Calculated properties

dielectric-dependent PBE0 run on InGaP2–amorphous Zr0.6Ca0.4O1.6 interface (remark: a learned potential made the glass; this method failed its lab check) finished: calculated insulator gap = 5.796 eV
dielectric-dependent PBE0 run on Si–amorphous Hf2Y2O7 interface (remark: a learned potential made the glass; this method failed its lab check) finished: calculated insulator gap = 6.184 eV
dielectric-dependent PBE0 run on amorphous Ge0.8Al0.2O1.9 on 4H-SiC (remark: a learned potential made the glass) finished: calculated insulator gap = 6.556 eV
dielectric-dependent PBE0 run on GaN–amorphous In0.5Mg0.5O0.76N0.33 interface (remark: a learned potential made the glass) finished: calculated insulator gap = 2.050 eV
dielectric-dependent PBE0 run on 4H-SiC–amorphous La0.7Y0.3O1.29N0.14 interface (remark: a learned potential made the glass) finished: calculated insulator gap = 3.644 eV
dielectric-dependent PBE0 run on amorphous Y0.6Dy0.4O1.5 on 4H-SiC (remark: a learned potential made the glass; 4f levels left out) finished: calculated insulator gap = 5.497 eV
dielectric-dependent PBE0 run on GaN–amorphous La2Si2O7 interface (remark: a learned potential made the glass) finished: calculated insulator gap = 6.752 eV
dielectric-dependent PBE0 run on monolayer MoS2–amorphous B0.7Hf0.3ON0.43 interface (remark: a learned potential made the glass; this method failed its lab check) finished: calculated insulator gap = 6.426 eV
dielectric-dependent PBE0 run on GaN–amorphous BScO3 interface (remark: a learned potential made the glass) finished: calculated insulator gap = 7.489 eV
dielectric-dependent PBE0 run on 4H-SiC–amorphous Al0.7Ge0.3O1.65 interface (remark: a learned potential made the glass) finished: calculated insulator gap = 6.655 eV
dielectric-dependent PBE0 run on 4H-SiC–amorphous Si0.8Ti0.2O1.71N0.19 interface (remark: a learned potential made the glass) finished: calculated insulator gap = 6.875 eV
dielectric-dependent PBE0 run on Si–amorphous Ti0.1Zr0.9O2 interface (remark: a learned potential made the glass; this method failed its lab check) finished: calculated insulator gap = 5.526 eV
dielectric-dependent PBE0 run on amorphous La0.8Hf0.2O1.37N0.15 on Si (remark: a learned potential made the glass; this method failed its lab check) finished: calculated insulator gap = 4.081 eV
dielectric-dependent PBE0 run on monolayer WS2–amorphous Mg2Sc2O5 interface (remark: a learned potential made the glass; this method failed its lab check) finished: calculated insulator gap = 5.772 eV
dielectric-dependent PBE0 run on monolayer WSe2–amorphous Ge2Nb2O9 interface (remark: a learned potential made the glass; this method failed its lab check) finished: calculated insulator gap = 6.229 eV
dielectric-dependent PBE0 run on amorphous Ga0.9Hf0.1O1.13N0.28 on In2AsP (remark: a learned potential made the glass; this method failed its lab check) finished: calculated insulator gap = 3.925 eV